DFT results

compound & space group & theory & remark & net magnetic moment μ [μ_B/atom] & experiment \\
\hline
BCT-zinc oxide & - & r²SCAN & - & 0.0 & ZnO (P63mc): saturation moment per atom 0.0045 μB (298 K, defect-induced magnetism, 480 nm thick film, maximum versus thickness; bulk is diamagnetic, SQUID magnetometry) \\
Ba1 La1 O9 Si3 Tl1 & P-1 & r²SCAN & - & 0.0 & - \\
Be1 Pt2 S3 & I-4m2 & r²SCAN & - & 0.0 & - \\
BeAl2O4 & Pnma & r²SCAN & - & 0.0 & - \\
O6 Se1 Si3 & Cm & r2SCAN+rVV10 & - & 0.0 & - \\
O4 Ti1 V1 & I4_1md & r2SCAN+U & the magnetic order is undecided & 0.2 & - \\
Be2 F7 Ga1 & R-3 & r²SCAN & - & 0.0 & - \\
BaCuScS3 & Cmcm & r²SCAN & - & 0.0 & - \\
Al2 Bi2 K1 Na1 Sb6 & Pmn2_1 & r2SCAN+rVV10 & - & 0.0 & - \\
Al2GeSe4 & C2 & r2SCAN+rVV10 & - & 0.0 & - \\
Ge3 Ni5 & P6_3/mcm & r²SCAN & - & 0.0 & - \\
Au1 Bi8 Pd3 & R-3 & r2SCAN+rVV10 & - & 0.0 & - \\